With MACE-MPA-0 (machine-learned potential), we obtain for ordered Ta$_{0.5}$Nb$_{0.5}$Ge (space group R$\bar{3}$m, no. 166) a ΔH$_{f}$ of -0.02 eV/atom.
With GGA-PBE, we obtain for CrNb$_{3}$S$_{6}$ (space group P6$_{3}$22, no. 182) (in the ferromagnetic phase) (remark: doubtful: it includes the strain energy of another functional's geometry) a ΔH$_{f}$ of -1.19 eV/atom.
With PET-MAD-S 1.6 (machine-learned potential), we obtain for TiTaAl2 (space group P3m1) a ΔH$_{f}$ of -0.10 eV/atom.
With LDA, we obtain for In$_{2}$GeSiO$_{7}$ (space group Cm, no. 8) (remark: doubtful: it includes the strain energy of another functional's geometry) a ΔH$_{f}$ of -2.22 eV/atom.
With GGA-PBE, we obtain for CuBiBr4 (space group Cmmm) a ΔH$_{f}$ of -0.61 eV/atom.
With r²SCAN+rVV10, we obtain for In4As3Sb (space group Cm) (remark: doubtful: it includes the strain energy of another functional's geometry) a ΔH$_{f}$ of -0.30 eV/atom.
With GGA-PBEsol, we obtain for ordered Sn$_{0.5}$Ge$_{0.5}$ (space group Pmma, no. 51) a ΔH$_{f}$ of 0.06 eV/atom.
With PET-OMat-S (machine-learned potential), we obtain for Sn2Zr2SSe7 (space group P3m1) (remark: doubtful: it includes the strain energy of another functional's geometry) a ΔH$_{f}$ of -0.86 eV/atom.
Calculations on W$_{2}$MoCrN$_{4}$ (space group P3m1, no. 156) with GGA-PBE (remark: doubtful) yield a ΔH$_{f}$ of -0.33 eV/atom.
Calculations on MoSTe (space group R3m, no. 160) with PET-OMAD-S (machine-learned potential) (remark: doubtful: it includes the strain energy of another functional's geometry) yield a ΔH$_{f}$ of -0.57 eV/atom.
Calculations on ScV$_{2}$N$_{2}$I (space group P$\bar{6}$m2, no. 187) with GGA-PBEsol yield a ΔH$_{f}$ of -0.90 eV/atom.
Calculations on ordered In$_{0.8}$Ga$_{0.2}$As (space group R3m, no. 160) with GGA-PBE yield a ΔH$_{f}$ of -0.24 eV/atom.
Calculations on SnSSe (space group C2, no. 5) with PET-OMAD-S (machine-learned potential) yield a ΔH$_{f}$ of -0.39 eV/atom.
With BLYP, we obtain for Ba$_{2}$TiSnO$_{6}$ (space group P4/mmm, no. 123) a ΔH$_{f}$ of -2.76 eV/atom.
Calculations on KScHf2O6 (space group Pmm2) with r²SCAN (remark: doubtful) yield a ΔH$_{f}$ of -3.42 eV/atom.
With revPBE, we obtain for TiWNi$_{2}$ (space group P4/mmm, no. 123) (remark: doubtful: it includes the strain energy of another functional's geometry) a ΔH$_{f}$ of -0.09 eV/atom.
With GGA-PBE, we obtain for Hf3C2 (space group R3m) a ΔH$_{f}$ of -0.81 eV/atom.
With rVV10, we obtain for Ge2VSbS5 (space group P3m1) a ΔH$_{f}$ of -0.49 eV/atom.
With MACE-MPA-0 (machine-learned potential), we obtain for SiGe (space group R-3m) (remark: doubtful: it includes the strain energy of another functional's geometry) a ΔH$_{f}$ of 0.39 eV/atom.
With GGA-PBEsol, we obtain for W$_{7}$Re (space group C2/m, no. 12) a ΔH$_{f}$ of 0.02 eV/atom.
With PET-OMat-S (machine-learned potential), we obtain for PdNi (space group C2/m) a ΔH$_{f}$ of 0.02 eV/atom.
Calculations on Y$_{2}$TiSiO$_{7}$ (space group Cm, no. 8) with MACE-MPA-0 (machine-learned potential) yield a ΔH$_{f}$ of -3.43 eV/atom.
Calculations on PbHfMoO$_{6}$ (space group F$\bar{4}$3m, no. 216) with GGA-PBE yield a ΔH$_{f}$ of -2.27 eV/atom.
Calculations on ordered SrHf$_{0.5}$Ti$_{0.5}$O$_{3}$ (space group P4/mmm, no. 123) with GGA-PBEsol yield a ΔH$_{f}$ of -3.36 eV/atom.